DFT results

Compound, Symmetry, System, Theory, Remark, Result, experimental value
ordered Hg0.5Zn0.5, P-6m2, -, PBEsol, doubtful, mean magnitude of the group velocity on the Fermi surface 12.57 10⁵ m/s, -
Heusler Ru2FeSi, -, -, PBE, -, "mean magnitude of the group velocity on the Fermi surface 3.277 10⁵ m/s; spin polarisation in the vicinity of the Fermi level 52.60 %; maximum site-projected spin moment 2.933 μ_B; direction-averaged ω_p 4.360 eV; product of resistivity and electron mean free path, averaged over directions 10.45 10⁻¹⁶ Ω m²", "ordered moment 3.7 μB (Heusler, L21/B2, for Fe, 4.2 K)"
NaCl-type HgO, -, -, PBE+D3(BJ), -, mean magnitude of the group velocity on the Fermi surface 3.212 10⁵ m/s; relative total energy (Pnma phase taken as zero) 158.1 meV/atom, -
LaGa3, Pm-3m, -, PBEsol, -, mean magnitude of the group velocity on the Fermi surface 5.841 10⁵ m/s; shear modulus (VRH average) 40.56 GPa; Young's modulus E in the Hill approximation 101.7 GPa; C11 121.2 GPa; C12 42.33 GPa; C44 41.33 GPa, -
WC, P6_3mc, at the lattice parameters of WN, PBEsol, -, mean magnitude of the group velocity on the Fermi surface 3.892 10⁵ m/s, -
TiCoAgAl, P4mm, "(001) biaxial strain, ε = -1.2%", PBE, doubtful, mean magnitude of the group velocity on the Fermi surface 2.358 10⁵ m/s, -
ordered Hf0.5Zr0.5, P-6m2, -, WC, doubtful, mean magnitude of the group velocity on the Fermi surface 3.045 10⁵ m/s, -
RuNiCuAl, P4mm, -, PBEsol, doubtful, mean magnitude of the group velocity on the Fermi surface 2.843 10⁵ m/s, -